First-principles data

[GGA-PBEsol] CoPt8 in I4/mmm, -0.75% biaxial strain in the (001) plane: net magnetic moment μ = 0.43 μB/atom
[LDA] LaInF6 in Fm-3m, biaxial ε∥ = -1%, (001) plane: calculated Eg (direct) = 6.041 eV
[HSE06] TiTaRuAl in Pmmm: lowest ω_opt(Γ) (< 0 if imaginary) = 130.8 cm^-1
[LDA] BaAg3In in I4mm: atomic volume = 24.3 Å^3/atom
[HSE06] Na2InScS4 in P-3m1: atomic volume = 20.8 Å^3/atom
[r²SCAN] Ca2Rh3As in R-3m: atomic volume = 17.5 Å^3/atom
[rVV10] TiSnSe4 in C2/m, biaxial ε∥ = -1.2%, (100) plane: lowest ω_opt(Γ) (< 0 if imaginary) = 32.16 cm^-1
[MACE-MPA-0 (machine-learned potential)] InGa5As6 in P31m: atomic volume = 24.7 Å^3/atom
[GGA-PBEsol] MgSiPSb in I212121 (remark: doubtful): static dielectric constant ε0 = 14.0
[BEEF-vdW] CaNi3ZnAl in P2/m: near-Fermi-level density of states (DOS, window half-width ≈ 0.2 eV) = 0.562 states/eV per atom
[SCAN] hexagonal ScRuSi: near-Fermi-level density of states (DOS, window half-width ≈ 0.2 eV) = 0.225 states/eV per atom
[r²SCAN] HfPdGeSi in Pmn21: lowest ω_opt(Γ) (< 0 if imaginary) = 73.17 cm^-1
[GGA-PBEsol] Ta2NbAl9 in Fmmm: near-Fermi-level density of states (DOS, window half-width ≈ 0.4 eV) = 0.182 states/eV per atom, G_VRH = 110.4 GPa, polycrystalline Young's modulus (Hill) = 261.2 GPa, ν_VRH = 0.183, longitudinal sound velocity vl (polycrystalline) = 6.782 km/s, polycrystalline shear wave velocity = 4.224 km/s
[GGA-PBEsol] YVS4 in I41/a: lowest ω_opt(Γ) (< 0 if imaginary) = 60.93 cm^-1
[GGA-PBEsol] MoRh in P-6m2: atomic volume = 14.3 Å^3/atom
[AM05] PbVO2H in P4/mmm (remark: not the ground state): near-Fermi-level density of states (DOS, window half-width ≈ 0.2 eV) = 0.537 states/eV per atom, spin polarization near the Fermi level = 6.19 %, largest on-site spin moment = 0.859 μB